Calculated properties

r2SCAN meta-GGA gives cubic La12Co6Cu (Im-3, No. 204) a magnetisation of 0.017 T and a spin polarisation at Fermi level of -3 %. r2SCAN+U predicts that triclinic Mn3ReO6 (P1, No. 1) has a magnetisation of 0.11 T and a spin polarisation at Fermi level of 100 %. r2SCAN meta-GGA gives YFe4Al (F-43m) a magnetisation of 1.21 T and a spin polarisation at Fermi level of -49 %. r2SCAN+U gives CrV2O6 (P42/mnm) a magnetisation of 0.53 T and a spin polarisation at Fermi level of 100 %. r2SCAN+U gives rhombohedral CoRh2GeO6 (R3, No. 146) a magnetisation of 0.34 T. r2SCAN meta-GGA gives monoclinic Sr2Ag2RuO6 (C2/m, No. 12) a magnetisation of 0.12 T and a spin polarisation at Fermi level of 98 %. r2SCAN meta-GGA predicts that orthorhombic Y2NiP (Amm2, No. 38) has a magnetisation of 0.024 T and a spin polarisation at Fermi level of 28 %. r2SCAN+rVV10 predicts that trigonal RbNaPuBr6 (P-31c, No. 163) has a magnetisation of 0.14 T. r2SCAN meta-GGA predicts that tetragonal Ra2AmTaO6 (I4/m, No. 87) has a magnetisation of 0.43 T. r2SCAN+U gives monoclinic Ce2I3Br2 (C2/m, No. 12) a magnetisation of 0.13 T. r2SCAN meta-GGA gives rhombohedral YCo2Ga (R-3m, No. 166) a magnetisation of 0.52 T and a spin polarisation at Fermi level of -22 %. r2SCAN meta-GGA gives cubic Sr4Ru6O18Cl (I23, No. 197) a magnetisation of 0.024 T and a spin polarisation at Fermi level of 12 %. r2SCAN+rVV10 gives orthorhombic chromium thiochloride (CrSCl) (Pmmn, No. 59) a magnetisation of 0.58 T. r2SCAN meta-GGA gives tetragonal TlGdCu2F8 (I422, No. 97) a magnetisation of 0.60 T. r2SCAN meta-GGA predicts that orthorhombic VRh5Pt6 (Immm, No. 71) has a magnetisation of 0.036 T and a spin polarisation at Fermi level of -3 %. r2SCAN+rVV10 gives tetragonal NiInTe2 (I-42d, No. 122) a magnetisation of 0.064 T and a spin polarisation at Fermi level of -35 %. r2SCAN+U gives triclinic Ni2Mn3Sb(PO4)6 (P1, No. 1) a magnetisation of 0.11 T. r2SCAN meta-GGA gives orthorhombic ScTiAu6 (Pmm2, No. 25) a magnetisation of 0.049 T and a spin polarisation at Fermi level of -13 %. r2SCAN meta-GGA gives Na3Ce2NpS6 (C2/m) a magnetisation of 0.24 T. r2SCAN+U predicts that trigonal MnVAsO6 (P-31c, No. 163) has a magnetisation of 0.62 T. r2SCAN meta-GGA gives TiCo2Ni6 (C2/m) a magnetisation of 0.74 T and a spin polarisation at Fermi level of -45 %. r2SCAN meta-GGA predicts that cubic MgNiRhIn (F-43m, No. 216) has a magnetisation of 0.050 T and a spin polarisation at Fermi level of 33 %. r2SCAN+U gives monoclinic KTl2WF6 (P21/c, No. 14) a magnetisation of 0.19 T. r2SCAN meta-GGA predicts that tetragonal VRu3Si2 (P4/mmm, No. 123) has a magnetisation of 0.18 T and a spin polarisation at Fermi level of 56 %.